compound & system & functional & remark & log10 uptake-rate ratio, W(110) over SiO$_2$, at 350 °C (lower bound) & log10(uptake rate on W(110) / uptake rate on SiO$_2$) at 350 °C, upper limit \\
\hline
W(110) (clean) vs. a-SiO$_2$ (4.1 OH nm⁻²) & initial uptake of triethylaluminium after the inhibitor aniline (100 Pa; a full layer wherever it stays), gas-phase precursor at a pressure of 10 Pa & transition-state theory on optB88-vdW//r²SCAN+rVV10 (no better than guessing on published processes) & r2SCAN+rVV10 missed its lab check on sticking probabilities; first steps on ideal surfaces, not a film's selectivity; one patch of a glass that a learned potential made; the limits are for a further step that takes 1 s or no time; the slab has a lower form; this approach missed its lab check on selectivity; uptake on W(110) may be too high & -1.5 & 0.0 \\